Computed values

aqueous reaction HF + H14N6Si4 (SMILES N[Si]1(N)N[SiH2]N[SiH2]N[SiH2]N1) → SiF(NH2)2(NHSiH2NHSiH2NHSiH2NH2), solutes in molecular (undissociated) form, 1 M in pure water, implicit solvation only / DLPNO-CCSD(T)/CBS//B3LYP-D4 plus ωB97M-V/SMD solvation (remark: checked against only a few measurements; the continuum hydrates HF too weakly) / ΔG of reaction (25 °C) -51.5 kJ mol⁻¹
the aqueous reaction Br2 + Si(OH)(SiH3)3 → SiBr(OH)(SiH3)2 + SiH3Br, undissociated molecules at 1 mol/L in pure water, no explicit solvent / r²SCAN-D4/SMD//B3LYP-D4 (remark: checked against only a few measurements) / ΔG of reaction (25 °C) -287.0 kJ mol⁻¹
aqueous reaction H3PO4 + Al(OH)2(OAl(OH)2(H2O))(H2O) → P(O)(OH)2(OAl(OH)2(H2O)) + Al(OH)3(H2O), solutes in molecular (undissociated) form, 1 M in pure water, implicit solvation only / PBE0-D3(BJ)/SMD//B3LYP-D4 (remark: checked against only a few measurements) / ΔG of reaction (25 °C) 2.3 kJ mol⁻¹
aqueous reaction HF + H16GeSi9 (SMILES [SiH2]1[SiH]2[SiH2][SiH]3[SiH2][SiH]1[SiH2][SiH]([SiH2]2)[GeH2]3) → H17FGeSi9 (SMILES [F][GeH2][SiH]1[SiH2][SiH]2[SiH2][SiH2][SiH2][SiH]([SiH2]2)[SiH2]1), solutes in molecular (undissociated) form, 1 M in pure water, implicit solvation only / PBE0-D3(BJ)/SMD//B3LYP-D4 (remark: checked against only a few measurements; the continuum hydrates HF too weakly) / ΔG of reaction (25 °C) 28.0 kJ mol⁻¹
the aqueous reaction HF + Sc(OH)2(OScF(OH)(H2O))(H2O) → ScF2(OH)(H2O) + Sc(OH)3(H2O), undissociated molecules at 1 mol/L in pure water, no explicit solvent / LC-ωPBE-D3(BJ)/SMD//B3LYP-D4 (remark: checked against only a few measurements; the continuum hydrates HF too weakly) / ΔG of reaction (25 °C) -31.4 kJ mol⁻¹
the aqueous reaction H2O2 + SiH(GeH3)(SiH3)2 → H2O + Si(OH)(GeH3)(SiH3)2, undissociated molecules at 1 mol/L in pure water, no explicit solvent / ωB97M-V/C-PCM//B3LYP-D4 (remark: checked against only a few measurements) / ΔG of reaction (25 °C) -390.7 kJ mol⁻¹
reaction CH₃C(O)OOH + GeH₂(OH)(SiH₃) → CH₃COOH + GeH(OH)₂(SiH₃) in aqueous solution, solutes in molecular (undissociated) form, 1 M in pure water, implicit solvation only / ωB97M-V/C-PCM//B3LYP-D4 (remark: checked against only a few measurements) / ΔG of reaction (25 °C) -371.2 kJ mol⁻¹
the aqueous reaction HF + SiF3(OS(O)2(OH)) → SiF4 + H2SO4, undissociated molecules at 1 mol/L in pure water, no explicit solvent / PBE0-D3(BJ)/SMD//B3LYP-D4 (remark: checked against only a few measurements; the continuum hydrates HF too weakly) / ΔG of reaction (25 °C) -60.6 kJ mol⁻¹
reaction CH₃C(O)OOH + SiH₃(GeH₃) → CH₃COOH + GeH₂(OH)(SiH₃) in aqueous solution, solutes in molecular (undissociated) form, 1 M in pure water, implicit solvation only / r²SCAN-D4/SMD//B3LYP-D4 (remark: checked against only a few measurements) / ΔG of reaction (25 °C) -340.2 kJ mol⁻¹
formation of Si(OH)₂(CH₂CH₃)(OP(O)(OH)₂) and SiH₃(OH) from Si(OH)₂(OSiH₃)(CH₂CH₃) and H₃PO₄ in water, solutes in molecular (undissociated) form, 1 M in pure water, implicit solvation only / ωB97M-V/SMD//B3LYP-D4 (remark: checked against only a few measurements) / ΔG of reaction (25 °C) 6.6 kJ mol⁻¹ / ΔE_elec of reaction 1.1 kJ mol⁻¹
reaction H₂O₂ + SiH(OH)₃ → H₂O + Si(OH)₄ in aqueous solution, solutes in molecular (undissociated) form, 1 M in pure water, implicit solvation only / DLPNO-CCSD(T)/CBS//B3LYP-D4 plus ωB97M-V/SMD solvation (remark: checked against only a few measurements) / ΔG of reaction (25 °C) -458.0 kJ mol⁻¹
the aqueous reaction SiF(NHSiH3)3 + H2SO4 → SiH3(NH2) + SiF(NHSiH3)2(OS(O)2(OH)), undissociated molecules at 1 mol/L in pure water, no explicit solvent / ωB97M-V/C-PCM//B3LYP-D4 (remark: checked against only a few measurements) / ΔG of reaction (25 °C) -26.8 kJ mol⁻¹